{"formula": "ZrHf2S2Se4", "sg": "C2/m, no. 12", "xc": "r2SCAN+rVV10", "remark": "doubtful", "effective mass of electrons [mₑ]": 0.52}